Simulation summary

r²SCAN with spin–orbit coupling gives electrons in the conduction band of CdTl2GeTe4 (I-42m) (remark: The undoped crystal's own electrons and holes change the coefficient by 10 μV/K or more up to 10¹⁸ per cm³ at 600 K and up to 10¹⁹ at 900 K, and the second set's often at heavier doping and lower temperature too. Those values hang on the gap, and on giving electrons and holes the same relaxation time. r2SCAN usually makes a gap too narrow. HSE06 gives these bands a gap of 0.59 eV) a (S²σ/τ)_max at T = 300 K of 12 ×10¹⁰ W/(m K² s), a (S²σ/τ)_max at T = 600 K of 32 ×10¹⁰ W/(m K² s) and a (S²σ/τ)_max at T = 900 K of 48 ×10¹⁰ W/(m K² s). r²SCAN with spin–orbit coupling predicts that mobile holes (h⁺) in BTON (P4/mmm) (remark: The undoped crystal's own electrons and holes change the coefficient by 10 μV/K or more up to 10¹⁹ per cm³ at 900 K, and the second set's often at heavier doping and lower temperature too. Those values hang on the gap, and on giving electrons and holes the same relaxation time. r2SCAN usually makes a gap too narrow. HSE06 gives these bands a gap of 1.43 eV) has a peak τ-scaled power factor σS²/τ at 300 K under the constraint abs(S) ≥ 100 μV K⁻¹ of 7.7 ×10¹⁰ W/(m K² s).